First-principles data

We ran derived from AMSET without the carriers' screening of phonons (r2SCAN's bands fitted to HSE06's, with spin-orbit coupling), and from the phonons' Boltzmann equation (r2SCAN) on Cu2MgSiSe4 (Pmn21) and found that its ZT_max (n-type, T = 600 K, κ_ph scaled from 300 K) is 0.191.
We ran derived from AMSET without the carriers' screening of phonons (r2SCAN's bands fitted to HSE06's, with spin-orbit coupling), and from the phonons' Boltzmann equation (r2SCAN+rVV10) on Bi₂TeS₂ (R3̄m, rhombohedral) and found that its ZT_max (n-type, T = 600 K, κ_ph scaled from 300 K) is 0.254.
We ran derived from AMSET without the carriers' screening of phonons (r2SCAN's bands fitted to HSE06's, with spin-orbit coupling), and from the phonons' Boltzmann equation (r2SCAN) on Ag2GaAlS4 (I-4) and found that its ZT_max (n-type, T = 600 K, κ_ph scaled from 300 K) is 0.4107.
When SrCu₂GeSe₄ (Ama2, orthorhombic) is calculated with derived from AMSET without the carriers' screening of phonons (r2SCAN's bands fitted to HSE06's, with spin-orbit coupling), and from the phonons' Boltzmann equation (r2SCAN), the ZT_max (n-type, T = 600 K, κ_ph scaled from 300 K) is 0.545.
When Si2BP (I-42d) is calculated with derived from AMSET without the carriers' screening of phonons (r2SCAN's bands fitted to HSE06's, with spin-orbit coupling), and from the phonons' Boltzmann equation (r2SCAN), the ZT_max (n-type, T = 600 K, κ_ph scaled from 300 K) is 0.0336.
When AgCd₂AlS₄ (I4̄2m, tetragonal) is calculated with derived from AMSET without the carriers' screening of phonons (r2SCAN's bands fitted to HSE06's, with spin-orbit coupling), and from the phonons' Boltzmann equation (r2SCAN), the ZT_max (n-type, T = 600 K, κ_ph scaled from 300 K) is 0.193.
We ran derived from AMSET without the carriers' screening of phonons (r2SCAN's bands fitted to HSE06's, with spin-orbit coupling), and from the phonons' Boltzmann equation (r2SCAN) on Cu₂CdSiSe₂S₂ (C2, monoclinic) and found that its ZT_max (n-type, T = 600 K, κ_ph scaled from 300 K) is 0.185.
When FeSbSe (P2₁/c, monoclinic) is calculated with derived from AMSET without the carriers' screening of phonons (r2SCAN's bands fitted to HSE06's, with spin-orbit coupling), and from the phonons' Boltzmann equation (r2SCAN+rVV10), the ZT_max (n-type, T = 600 K, κ_ph scaled from 300 K) is 0.352.
We ran derived from AMSET without the carriers' screening of phonons (r2SCAN's bands fitted to HSE06's, with spin-orbit coupling), and from the phonons' Boltzmann equation (r2SCAN) on Zn₂SiTe₄ (I4̄2m, tetragonal) and found that its ZT_max (n-type, T = 600 K, κ_ph scaled from 300 K) is 0.151.
When Ba₂ZnN₂ (I4/mmm, tetragonal) is calculated with derived from AMSET without the carriers' screening of phonons (r2SCAN's bands fitted to HSE06's, with spin-orbit coupling), and from the phonons' Boltzmann equation (r2SCAN), the ZT_max (n-type, T = 600 K, κ_ph scaled from 300 K) is 0.2267.
When CuAlSeS (I212121) is calculated with derived from AMSET without the carriers' screening of phonons (r2SCAN's bands fitted to HSE06's, with spin-orbit coupling), and from the phonons' Boltzmann equation (r2SCAN), the ZT_max (n-type, T = 600 K, κ_ph scaled from 300 K) is 0.156.
When In₂Te₂S (Imm2, orthorhombic) is calculated with derived from AMSET without the carriers' screening of phonons (r2SCAN's bands fitted to HSE06's, with spin-orbit coupling), and from the phonons' Boltzmann equation (r2SCAN+rVV10), the ZT_max (n-type, T = 600 K, κ_ph scaled from 300 K) is 0.268.